DFT results

| Formula | Space group | System | Theory | Remark | Result |
|---|---|---|---|---|---|
| Sc4Pd2NiZn | R-3m | neutral Pd vacancy, 32-atom cell | r2SCAN+rVV10 | - | mean density of states in a window of roughly ±0.4 eV centred on EF 0.679 states/eV per atom |
| Li2CuO2 (dilithium cuprate) | C2/m, no. 12 | S dopant on an O site, on 1 of 12 sublattice sites | r2SCAN meta-GGA | - | ΔE_sub 2.71 eV |
| Ba4SbTe2Br | I4/mmm | (100) surface, 10.3 Å film | SCAN | - | ionization energy 3.29 eV |
| SrO3 | Aea2, no. 41 | - | HSE06+BSE | - | binding energy Eb of the lowest-energy direct exciton 2.503 eV |
| CsNa2CuO2 | I4/mmm, no. 139 | neutral Cu-site vacancy, calculated in a cell of 30 atoms | r2SCAN meta-GGA | - | mean radial shift ⟨Δr⟩ of the defect's first neighbours (negative if inward) 0.121 Å; largest displacement of a host atom 0.612 Å |
| Hf3TaS4Se4 | Cm, no. 8 | neutral Se-on-S antisite defect (site 2 of 4), 24-atom cell, μi = μi(pure element) | rev-vdW-DF2 | doubtful: it includes the strain energy of another functional's geometry | energy of formation 0.62 eV |
| In3Ga2PAs4(010) surface | Cm, no. 8 | 6.2 Å thin film | DFT-LDA | doubtful: it includes the strain energy of another functional's geometry | surface energy σ 0.76 J m⁻² |
| Sc2BiO2(101) surface | I4/mmm, no. 139 | 7.0 Å thin film | r2SCAN+D3(BJ)-ATM | doubtful | mean density of states in a window of roughly ±0.2 eV centred on EF 0.197 states/eV per atom |
| Zn2TiO4 (dizinc titanate) | P4322, no. 95 | Cu dopant on a Zn site (6-fold site), on 1 of 8 sublattice sites | MACE-MPA-0 (machine-learned potential) | - | ΔE_sub 2.02 eV |
| In5Ga2As7 | Cm, no. 8 | Zn dopant on an In site (site 4 of 5), on 1 of 15 sublattice sites | vdW-DF3-opt2 | doubtful: it includes the strain energy of another functional's geometry | ΔE_sub 0.39 eV |
| Ca2Ir4ZnGa3 | P-4m2, no. 115 | neutral Ga-site vacancy (4-fold site), 30-atom cell, μi = μi(pure element) | r2SCAN meta-GGA | doubtful: it includes the strain energy of another functional's geometry | energy of formation 3.06 eV |
| PtAu | P4/nmm, no. 129 | - | HISS | - | mean density of states in a window of roughly ±0.4 eV centred on EF 0.460 states/eV per atom |
| FrKCl2(11-20) surface | R-3m, no. 166 | 7.0 Å thin film | HSE06 hybrid DFT | - | theoretical VBM–CBM gap 4.87 eV |
| Cs2VOF5 | I4mm, no. 107 | - | GGA-PBEsol | - | volume per atom 19.7 Å³/atom |
| Ti2Al | P-62m | neutral Ti-on-Al antisite, 36-atom cell | HSEsol | - | mean density of states in a window of roughly ±0.4 eV centred on EF 0.427 states/eV per atom |
| TiCu2 | Fd-3m, no. 227 | Pd dopant on a Cu site, on 1 of 16 sublattice sites | PBEsol+SOC | - | mean density of states in a window of roughly ±0.4 eV centred on EF 1.115 states/eV per atom; total spin magnetic moment of the cell 13.21 μB; largest atomic spin magnetic moment 1.065 μB; max. abs. orbital moment on a single atom 0.014 μB |